{"compound": "formation of [B(C2H3O2)2(OH)(H2O)] from [B(C2H3O2)(OH)2] and C2H4O2 in aqueous solution", "system": "ligand, in any protonation state: acetate", "method": "PBE0-D3(BJ)/SMD//B3LYP-D4 with 12 explicit outer waters", "remark": "not checked against measurements, and ωB97M-V/SMD's mean absolute error on binding constants is 2.5 log units", "log10 of the equilibrium constant at 25 °C": 0.5}
{"compound": "clean InP(110) surface", "system": "reacted H2O2 (split into O (on P) and H2O (on In)), coverage 0.68 per nm²", "method": "r2SCAN on r2SCAN+rVV10 geometries", "remark": "other products may be lower", "shift of the vacuum level by the adsorbate (relative to the adsorbate-free surface) [eV]": 0.12}
{"compound": "Pd-for-Ta substitution in amorphous Ta4N", "system": "mean over sites", "method": "r2SCAN", "remark": "a learned potential made the glass", "Bader charge of Pd [e]": -1.05, "Bader volume of Pd [Å³]": 19.2, "magnetic moment of Pd [μB]": 0, "distance from Pd to its nearest atom [Å]": 2.45}
{"compound": "isolated Ti adatom at the B-type step (triangular microfacet) on Pt(111)", "method": "PBEsol", "remark": "the same calculation in r2SCAN+rVV10 missed its lab check on barriers; the adatom is metastable, as it's lower once it enters or rearranges the surface", "hopping barrier on the upper terrace [eV]": 0.254, "hopping barrier along the step's foot [eV]": 0.378, "barrier for descending the step by a hop, from its upper edge [eV]": 0.739, "Ehrlich-Schwoebel barrier by a hop (descent saddle less terrace saddle) [eV]": 0.634, "barrier for descending the step by exchange, from its upper edge [eV]": 0.144, "Ehrlich-Schwoebel barrier by exchange (descent saddle less terrace saddle) [eV]": 0.038}
{"compound": "reaction Ir(C2H4)2(Cp)* → Ir(cyclo[CCHCHCHCH])(C2H4)2* + H* on Ir(111) precovered with 5.0 O per nm²", "system": "1.61 nm² cell", "method": "optB88-vdW//rev-vdW-DF2", "remark": "the same calculation in rev-vdW-DF2 missed its lab check on clean surfaces' barriers; the barrier may be too low, as DFT didn't follow the whole path; no saddle, as the path falls straight to the products", "energy of the proposed path's top above the adsorbed reactant [eV]": 0.24}
{"compound": "Aurivillius-phase SrBi2Ta2O9", "space_group": "Cmc21", "system": "Ru on Bi's site", "method": "r2SCAN with HSE06 band edges", "remark": "a further charge may be stable", "lowest stable charge [e]": -1}
{"compound": "B-doped silica glass with B/Si = 4/15 (simulated as Si30B8O72)", "system": "one NH3 molecule, at one cell's lowest site, centred 2.13 Å from the nearest atom of the undisturbed glass, closest contact N to B 1.64 Å, at rest", "method": "r2SCAN+rVV10", "remark": "the glass is a bond-switching model", "Bader charge of the molecule [e]": 0.06, "longest bond length in the molecule [Å]": 1.026, "largest displacement of an atom of the glass [Å]": 0.43, "strain energy of the glass [eV]": 1.45}
{"compound": "aluminium nitride", "system": "sodium atom occupying an aluminum lattice site, net spin 2 μB at charge 0 and 1 μB at charge -1, in a metastable form at charge -1", "method": "r2SCAN", "remark": "such energies were too low in their lab check", "vertical emission energy if radiative (electron capture at charge 0) [eV]": 3.54, "vertical photoionization energy (electron release from charge -1) [eV]": 4.36, "vertical emission energy if radiative (hole capture at charge -1) [eV]": 0.55, "vertical photoionization energy (hole release from charge 0) [eV]": 1.36}
{"compound": "reaction HfH(cyclo[CCHCHCHCH])(NH)Cl* → Hf(cyclo[CCHCHCHCH])(NH)Cl* + H* on HfN(100)", "method": "non-spin-polarized r2SCAN+rVV10//rev-vdW-DF2", "remark": "the same calculation in rev-vdW-DF2 missed its lab check; these minima needn't be the lowest", "forward barrier from the local minimum just before the transition state [eV]": 0.630, "reverse barrier from the local minimum just after the transition state [eV]": 0.042}
{"compound": "one additional Ar atom incorporated in an amorphous Ta4N5 matrix", "system": "mean over cells, without zero-point energy", "method": "RPBE on rescaled r2SCAN geometries", "remark": "not checked against measurements; a most stable site has a host atom moved to another place, and a lower one may have been missed; a cell of the glass isn't fully settled; a learned potential made the glass", "solution energy at the most stable site (per atom, from Ar gas) [eV]": 3.19}
{"compound": "H3PO4-induced splitting of SiF3-OSi(OSiH3)3 (SiO2 model cluster) at its Si–O bond under aqueous conditions", "system": "3 further explicit waters, etchant at 1 mol/L, associative path", "method": "PBE0-D3(BJ)/SMD//B3LYP-D4", "remark": "this method missed its lab check", "Gibbs energy of the first intermediate relative to the separated reactants (adduct, 25 °C) [kJ/mol]": 3.2}
{"compound": "HfZrO4", "space_group": "Pc", "system": "Mg on Hf's site next to W on Hf's site, polar orthorhombic phase, Hf and Zr in alternate (001) planes, charge -2, spin 1, about C1 symmetry, nucleus: O with 1 W at 2.09 Å, 2 Zr at 2.16 to 2.25 Å and 1 Hf at 2.24 Å, 2.09 Å from the atom with the most spin", "method": "r2SCAN on HSE06 geometries", "remark": "in a test radical the isotropic part was over 25% off the all-electron value", "isotropic ¹⁷O hyperfine coupling a [MHz]": -2.19, "axial ¹⁷O hyperfine coupling b (A∥ = a + 2b) [MHz]": 1.65}
{"compound": "clean Mo(110) surface", "system": "band of the C-H stretch of CH3 bonded to Mo and Si (the highest in wavenumber of 3 such; 2 modes per cell) at the reacting site before the step F* + SiMe3* → SiMe3F (earlier: SiMe3F dissociates at its bond to F), 1.1 nm² cell", "method": "r2SCAN+rVV10", "mean length of the stretching bonds [Å]": 1.094, "Cartesian force constant between the bond's two atoms (along the bond) [eV/Å²]": 30.3}
{"compound": "(OH + H)/Si0.5Ge0.5(100) (one Si–OH and one Ge–H per dimer, alternate sides of the row)", "system": "etch step (*Ge)2(*GeH)Si(OH) + HBr(g) → (*Ge)(*GeH)SiBr(OH) + *GeH (HBr breaking the Si-Ge back bond), at the Si that starts bonded to O at 1.66, Ge at 2.39, Ge at 2.39 and Ge at 2.46 Å, whose 2.39 Å bond breaks, 1.22 nm² cell", "method": "HSE06-D3(BJ)//r2SCAN+rVV10", "remark": "not checked against measurements; one random arrangement of the alloy", "adsorption energy before reaction (negative if bound) [eV]": -0.53, "reaction energy (from the separated reactants to the product) [eV]": -0.23, "reaction energy (from the separated reactants to the product, at the best site found) [eV]": -0.52}
{"compound": "initially clean (1-102) facet of α-phase Al2O3 with HBr adsorbed to a surface density of 6.6 × 10¹⁴ molecules/cm²", "system": "1.22 nm² cell", "method": "HSE06//r2SCAN+rVV10", "remark": "a rebuilt layer, which a real surface needn't reach", "shift of the vacuum level from the unmodified surface (against the potential deep in the slab) [eV]": 1.95}
{"compound": "shorted metal-ferroelectric-metal structure of Pca2_1 Hf0.5Zr0.5O2(001) with Ti-terminated TiN(111) as top and bottom electrodes", "system": "8 cation planes thick, ordered alloy, rock-salt TiN strained to fit the film, abrupt single-domain model, polarization counted from cubic fluorite, polarized from bottom to top, with one added H atom between cation planes 7 and 8 from the bottom, one per 79 Å², neutral cell", "method": "PBEsol with a finer k-mesh on r2SCAN+rVV10 geometries", "remark": "not checked against measurements; the film became distorted at an interface", "formation energy of the added H (relative to H2 at 0 K, uncorrected) [eV]": 0.03}
{"compound": "monoclinic hafnium(IV) oxide", "system": "indium atom occupying a hafnium lattice site neighboring a niobium atom occupying a hafnium lattice site, charge -1, spin 1/2, about C1 symmetry, nucleus: Hf with 7 O at 2.04 to 2.24 Å, 4.05 Å from the atom with the most spin", "method": "HSE06", "net spin on the atom (in its Voronoi cell) [electrons]": 0.003, "net d spin on the atom (in its PAW sphere) [electrons]": 0.003}
{"compound": "Cu(acac)2 adsorbed on Al/Cu-terminated θ-CuAl2(101)", "system": "acac: acetylacetonate", "method": "r2SCAN+rVV10//rev-vdW-DF2", "remark": "the same calculation in rev-vdW-DF2 missed its lab check; some starts fell apart, so it may be short-lived", "adsorption energy (negative if bound) [eV]": -4.61, "formation energy (against Cu(s), CH4(g), H2O(g) and H2(g)) [eV]": 8.47}
{"compound": "atomic B adsorbed on Rh(211) precovered with 10.3 B per nm²", "system": "1.07 nm² cell", "method": "RPBE//rev-vdW-DF2", "remark": "the same calculation in rev-vdW-DF2 missed its lab check on clean surfaces", "formation energy (against BH3(g) and H2(g)) [eV]": -1.09, "change in adsorption energy from the clean surface (positive if weaker) [eV]": 0.73}
{"compound": "Ru(acac)3 adsorbed on Al-terminated RuAl(100) precovered with 11.2 H per nm²", "system": "1.61 nm² cell, acac: acetylacetonate", "method": "r2SCAN+rVV10//rev-vdW-DF2", "remark": "the same calculation in rev-vdW-DF2 missed its lab check on clean surfaces", "adsorption energy (negative if bound) [eV]": -5.01, "change in adsorption energy from the clean surface (positive if weaker) [eV]": -1.59}
{"compound": "regular Si–Si bond near the relaxed Si0.25Ge0.75(001)/SiO2 interface", "system": "0.7 Å into the Si0.25Ge0.75 from interface 2, total charge 0, reaction: Si-Si + H2O → Si-OH + H-Si", "method": "r2SCAN + harmonic transition-state theory", "remark": "one path at one site in one model; the bonds that change differ from those named; only H's modes are counted; no tunnelling; not checked against measurements", "kinetic isotope effect on the reverse rate, hydrogen over deuterium (at 125 °C)": 1.9, "kinetic isotope effect on the reverse rate, hydrogen over deuterium (at 400 °C)": 1.6}
{"compound": "a-Ta2O5 with OH coverage of 4.7 nm⁻²", "system": "C atom (in C4H10AlO; bonded to 3 H and Al) of the adsorbed product of the step O-H* + AlMe2(OiPr) → O-AlMe(OiPr)* + CH4, coverage 0.79 per nm²", "method": "r2SCAN ΔSCF on r2SCAN+rVV10 geometries", "remark": "not checked against measurements; one small patch, and a learned potential made the glass; the surface is metastable, as it has a lower form; the product may have lower forms", "core-level C 1s binding-energy shift (relative to C bonded to 3 H and Al in gaseous AlMe2(OiPr)) [eV]": -1.65, "initial-state part of the C 1s shift (relative to C bonded to 3 H and Al in gaseous AlMe2(OiPr)) [eV]": -0.61, "final-state (screening) part of the C 1s shift (relative to C bonded to 3 H and Al in gaseous AlMe2(OiPr)) [eV]": -1.04}
{"compound": "amorphous In-Ga-Zn-O (In:Ga:Zn = 2:3:1)", "system": "Zn atom (bonded to 4 O at 1.92 to 2.01 Å), defect-free, quenched sample 6", "method": "HSE06 on r2SCAN geometries", "remark": "such values missed their lab check; a learned potential made the glass", "quadrupole coupling C_Q of ⁶⁷Zn [MHz]": -18.7}
{"compound": "a-SiO2 surface at a coverage of 4.1 OH/nm²", "system": "band of the Hf-N stretch of N bonded to two C and Hf (mixed with the rock of CH3 bonded to C; the higher in wavenumber of 2 such; one mode per cell) at the reacting site before the step O-H* + O-Hf(NEtMe)3* → (O)2Hf(NEtMe)2* + HNEtMe (earlier: Hf(NEtMe)4 binds at O-H and loses NEtMe as HNEtMe), 1.5 nm² cell", "method": "PBEsol", "remark": "not checked against measurements; one small patch, and a learned potential made the glass; rough, from few k-points", "infrared intensity (per cell, summed over both in-plane directions) [km/mol]": 4.2}